InGaZnO4 (amorphous), O atom (bonded to 1 In, 1 Ga and 2 Zn; to 1 In, 1 Ga and 1 Zn without the defect; 2.54 Å from the defect) at interstitial H (charge -1; as H on metal; nearest metals Zn at 1.6 Å, Ga at 1.7 Å, Zn at 3.0 Å, Zn at 3.2 Å and Ga at 3.3 Å)
functional: DFT-r2SCAN
remark: such values missed their lab check; a learned potential made the glass; usually not the lowest form at this charge
quadrupole coupling C_Q of ¹⁷O: 3.50 MHz
field-gradient asymmetry η: 0.08